Compound & Space group & Case & Method & Result \\
\hline
In$_3$SbTe$_2$ (100) surface & Immm & 8.6 Å thick film & r2SCAN & average nearest-neighbor distance 2.919 Å; film thickness measured between the outermost atomic centers 8.433 Å; smallest interatomic separation 2.868 Å \\
NbNi2Sn & Fm-3m & (110) surface, 6.5 Å film & r2SCAN & average nearest-neighbor distance 2.582 Å; film thickness measured between the outermost atomic centers 4.818 Å; smallest interatomic separation 2.504 Å \\
ScNbCo$_2$ (110) surface & P4/mmm & 6.4 Å thick film & PBEsol & average nearest-neighbor distance 2.520 Å; film thickness measured between the outermost atomic centers 4.672 Å; smallest interatomic separation 2.390 Å \\
Ca$_4$Pt$_2$Pd (10$\bar{1}$1) surface & R$\bar{3}$m & 8.3 Å thick film & r2SCAN & average nearest-neighbor distance 2.839 Å; film thickness measured between the outermost atomic centers 7.364 Å; smallest interatomic separation 2.744 Å \\
BaIrCu (100) surface & C2/m & 10.6 Å thick film & r2SCAN & average nearest-neighbor distance 2.685 Å; film thickness measured between the outermost atomic centers 8.818 Å; smallest interatomic separation 2.455 Å \\
Pt$_2$Pd$_3$Cu (110) surface & P4/mmm & 5.8 Å thick film & r2SCAN & average nearest-neighbor distance 2.637 Å; film thickness measured between the outermost atomic centers 4.019 Å; smallest interatomic separation 2.533 Å \\
Y$_2$CoZn (110) surface & P4/mmm & 4.8 Å thick film & PBEsol & average nearest-neighbor distance 2.635 Å; film thickness measured between the outermost atomic centers 2.531 Å; smallest interatomic separation 2.553 Å \\
Mg$_4$IrPtAl$_2$ (11$\bar{2}$0) surface & P$\bar{6}$m2 & 8.6 Å thick film & r2SCAN & average nearest-neighbor distance 2.620 Å; film thickness measured between the outermost atomic centers 6.795 Å; smallest interatomic separation 2.391 Å \\
NiAlP & - & (110) film, about 12 Å thick (on the ordered crystal's own axes), with Ga for the outermost Al & PBEsol & average nearest-neighbor distance 2.323 Å; distance between the outermost atomic planes 10.10 Å; substituent–host NN distance in the slab 2.474 Å \\
Rb$_2$CdF$_2$Cl$_2$ (100) surface & I4/mmm & 9.1 Å thick film & HSE06 & average nearest-neighbor distance 2.506 Å; film thickness measured between the outermost atomic centers 7.366 Å; smallest interatomic separation 2.232 Å \\
ordered SrMg$_{0.5}$Zn$_{0.5}$ & - & (110) slab, ca. 8 Å thick, outermost magnesium exchanged for gallium & PBEsol & average nearest-neighbor distance 3.283 Å; distance between the outermost atomic planes 5.602 Å; substituent–host NN distance in the slab 3.232 Å \\
RuGeSi (001) surface & P4/nmm & 16.1 Å thick film & r2SCAN & average nearest-neighbor distance 2.466 Å; film thickness measured between the outermost atomic centers 14.46 Å; smallest interatomic separation 2.380 Å \\
Sc4TiSb5 & - & (001) film, about 14 Å thick ({100} on the underlying cubic axes), with La for the outermost Sc & PBEsol & average nearest-neighbor distance 2.873 Å; distance between the outermost atomic planes 13.17 Å; substituent–host NN distance in the slab 2.975 Å \\
YC (010) surface & C2/m & 5.2 Å thick film & r2SCAN & average nearest-neighbor distance 1.869 Å; film thickness measured between the outermost atomic centers 3.402 Å; smallest interatomic separation 1.335 Å \\
PdCu8 & I4/mmm & (100) surface, 7.6 Å film & r2SCAN & average nearest-neighbor distance 2.482 Å; film thickness measured between the outermost atomic centers 6.238 Å; smallest interatomic separation 2.443 Å \\
CrRh$_2$ & - & (10$\bar{1}$0) slab, ca. 12 Å thick, outermost rhodium exchanged for palladium & PBEsol & average nearest-neighbor distance 2.500 Å; distance between the outermost atomic planes 10.67 Å; substituent–host NN distance in the slab 2.570 Å \\
MgScZrIr & F-43m & (110) surface, 14.1 Å film & r2SCAN & average nearest-neighbor distance 2.704 Å; film thickness measured between the outermost atomic centers 14.84 Å; smallest interatomic separation 2.596 Å \\
Zr$_3$FeCu (100) surface & C2/m & 3.9 Å thick film & r2SCAN & average nearest-neighbor distance 2.502 Å; film thickness measured between the outermost atomic centers 2.753 Å; smallest interatomic separation 2.378 Å \\
ordered Hg$_{0.6}$Zn$_{0.4}$Te (100) surface & C2 & 10.0 Å thick film & HSE06 & average nearest-neighbor distance 2.615 Å; film thickness measured between the outermost atomic centers 10.08 Å; smallest interatomic separation 2.454 Å \\
SrAu$_3$Sn$_2$ (001) surface & C2/m & 13.2 Å thick film & r2SCAN & average nearest-neighbor distance 2.785 Å; film thickness measured between the outermost atomic centers 11.97 Å; smallest interatomic separation 2.697 Å \\
KCuTe (11$\bar{2}$0) surface & P6$_3$/mmc & 6.6 Å thick film & HSE06 & average nearest-neighbor distance 2.771 Å; film thickness measured between the outermost atomic centers 4.801 Å; smallest interatomic separation 2.444 Å \\
TiNbMnRu & - & (110) slab, ca. 9 Å thick, outermost manganese exchanged for rhenium & PBEsol & average nearest-neighbor distance 2.589 Å; distance between the outermost atomic planes 6.564 Å; substituent–host NN distance in the slab 2.571 Å \\
Ti$_6$Al$_2$O (0001) surface & P$\bar{3}$m1 & 9.3 Å thick film & r2SCAN & average nearest-neighbor distance 2.249 Å; film thickness measured between the outermost atomic centers 7.216 Å; smallest interatomic separation 2.071 Å \\
Li$_5$ReN$_4$ (010) surface & Pmmn & 6.7 Å thick film & PBEsol & average nearest-neighbor distance 1.897 Å; film thickness measured between the outermost atomic centers 6.181 Å; smallest interatomic separation 1.807 Å \\
La$_2$PtSn$_2$ (010) surface & C2/m & 4.6 Å thick film & r2SCAN & average nearest-neighbor distance 2.817 Å; film thickness measured between the outermost atomic centers 3.482 Å; smallest interatomic separation 2.748 Å \\
CsUAuSe3 & Cmcm & (110) surface, 8.0 Å film & PBEsol & average nearest-neighbor distance 2.713 Å; film thickness measured between the outermost atomic centers 6.749 Å; smallest interatomic separation 2.449 Å \\
MgHfZn$_2$ (110) surface & Fm$\bar{3}$m & 9.1 Å thick film & r2SCAN & average nearest-neighbor distance 2.767 Å; film thickness measured between the outermost atomic centers 7.285 Å; smallest interatomic separation 2.720 Å \\
CsCdAs & - & (100) slab, thickness t ≈ 9 Å (ordered-cell indices), Sb substitution at the outermost As sites & PBEsol & average nearest-neighbor distance 3.037 Å; distance between the outermost atomic planes 7.633 Å; substituent–host NN distance in the slab 2.740 Å \\
Hf2TaNi & P4/mmm & (110) surface, 8.8 Å film & r2SCAN & average nearest-neighbor distance 2.627 Å; film thickness measured between the outermost atomic centers 6.696 Å; smallest interatomic separation 2.526 Å \\
InSn2Te4 & I-42d & (110) surface, 7.4 Å film & PBEsol & average nearest-neighbor distance 2.896 Å; film thickness measured between the outermost atomic centers 5.599 Å; smallest interatomic separation 2.863 Å \\
ordered WS$_{1.4}$Se$_{0.6}$ & Cm & 2D form, 2L & r²SCAN+D3(BJ) & average nearest-neighbor distance 2.426 Å; distance between the outermost atomic planes 9.814 Å; mean layer spacing 6.348 Å \\
ordered Ga$_{0.8}$Al$_{0.2}$As$_{0.6}$Sb$_{0.4}$ (11$\bar{2}$0) surface & R3m & 6.2 Å thick film & r2SCAN & average nearest-neighbor distance 2.505 Å; film thickness measured between the outermost atomic centers 4.965 Å; smallest interatomic separation 2.425 Å \\